First-principles data

r2SCAN gives Cd15IrO8Te8 (P1) a density ρ of 6.84 g/cm3, an energy above the lowest-energy combination of other phases of 204 meV atom⁻¹ and a cohesive energy of 2.69 eV atom⁻¹.

r2SCAN gives ScTiB4 (P6/mmm, #191) a density ρ of 4.07 g/cm3, an energy above the lowest-energy combination of other phases of 2 meV atom⁻¹, a cohesive energy of 6.59 eV atom⁻¹ and a density of states at the Fermi level of 0.24 per eV per atom.

r2SCAN gives LaPd4In2 (I4/mmm) a density ρ of 9.78 g/cm3, an energy above the lowest-energy combination of other phases of 0 meV atom⁻¹, a cohesive energy of 4.34 eV atom⁻¹ and a density of states at the Fermi level of 0.44 per eV per atom.

r2SCAN+rVV10 gives wurtzite lithium bromide a density ρ of 2.94 g/cm3, an energy above the lowest-energy combination of other phases of 13 meV atom⁻¹ and a cohesive energy of 3.27 eV atom⁻¹. Measurements on LiBr (Fm-3m) find a cohesive energy of 148.7 kcal/mol. Measurements on LiBr (rock-salt, Fm-3m) find a density of 3.46 g/cm³.

r2SCAN predicts that Sr3Rh4Sn4 (I-43m, #217) has a density ρ of 7.15 g/cm3, an energy above the lowest-energy combination of other phases of -24 meV atom⁻¹, a cohesive energy of 4.36 eV atom⁻¹ and a density of states at the Fermi level of 0.45 per eV per atom.

r2SCAN predicts that Co10SnB3 (Fm-3m, #225) has a density ρ of 8.59 g/cm3, an energy above the lowest-energy combination of other phases of 81 meV atom⁻¹, a cohesive energy of 4.98 eV atom⁻¹ and a density of states at the Fermi level of 0.95 per eV per atom.

r2SCAN+rVV10 gives Lu4AlN3 (P63/mmc, #194) a density ρ of 10.20 g/cm3, an energy above the lowest-energy combination of other phases of 67 meV atom⁻¹, a cohesive energy of 6.23 eV atom⁻¹ and a density of states at the Fermi level of 0.22 per eV per atom.

r2SCAN predicts that Sc3Rh2Hg3 (P-62m, #189) has a density ρ of 10.18 g/cm3, an energy above the lowest-energy combination of other phases of 6 meV atom⁻¹, a cohesive energy of 3.71 eV atom⁻¹ and a density of states at the Fermi level of 0.56 per eV per atom.

r2SCAN predicts that Dy5SiS5 (C2/m) has a density ρ of 6.37 g/cm3, an energy above the lowest-energy combination of other phases of 0 meV atom⁻¹ and a density of states at the Fermi level of 0.18 per eV per atom.

r2SCAN gives HfPd (Cmcm, #63) a density ρ of 12.80 g/cm3, an energy above the lowest-energy combination of other phases of -8 meV atom⁻¹, a cohesive energy of 5.92 eV atom⁻¹ and a density of states at the Fermi level of 0.57 per eV per atom.

HSEsol predicts that Cu8In4Al4OTe15 (P1) has a density ρ of 5.71 g/cm3 and an energy above the lowest-energy combination of other phases of 100 meV atom⁻¹.

r2SCAN predicts that SrAg8Al4 (I4/mmm) has a density ρ of 7.44 g/cm3, an energy above the lowest-energy combination of other phases of -8 meV atom⁻¹, a cohesive energy of 3.19 eV atom⁻¹ and a density of states at the Fermi level of 0.28 per eV per atom.

r2SCAN gives Pr5Eu (Cmmm, #65) a density ρ of 6.31 g/cm3, an energy above the lowest-energy combination of other phases of 13 meV atom⁻¹ and a density of states at the Fermi level of 1.13 per eV per atom.

r2SCAN gives Au32O (Pm-3m, #221) (non-spin-polarized) a density ρ of 18.26 g/cm3, a cohesive energy of 3.36 eV atom⁻¹ and a density of states at the Fermi level of 0.251 per eV per atom.

r2SCAN gives Ra7CaMn4Fe4O24 (R3m) a density ρ of 7.77 g/cm3, an energy above the lowest-energy combination of other phases of 176 meV atom⁻¹, a cohesive energy of 5.01 eV atom⁻¹ and a density of states at the Fermi level of 0.21 per eV per atom.

r2SCAN gives MnCoB3 (Cmcm, #63) a density ρ of 6.30 g/cm3, an energy above the lowest-energy combination of other phases of 26 meV atom⁻¹, a cohesive energy of 5.57 eV atom⁻¹ and a density of states at the Fermi level of 0.30 per eV per atom.